Calculated properties

Na3Cl2Br (Immm) was studied in PET-OMat-S+D3(BJ) (machine-learned potential), where its E_f equals -1.99 eV per atom.
In the lab, AlN (wurtzite, P63mc) shows a band gap of 6.1 eV (0 K). rock-salt AlN was studied in MS2, where its computed band gap equals 5.11 eV.
Within vdW-DF-cx, In2Ga2As3Bi (P3m1) is found to have an average volume per atom of 28.6 Å³/atom.
Within SCAN, PbCaTi2O6 (I-42m) (remark: doubtful) is found to have an electron effective mass m* of 0.88 m0.